DFT results

## orthorhombic ZnAuBa in Cmcm
HSE06 hybrid DFT results
computed bandgap: 0.00 eV

## orthorhombic GaAl$_2$Ni$_3$Zr$_3$ in Amm2
MACE-MPA-0 (machine-learned potential) results
average volume per atom: 16.0 Å^3/atom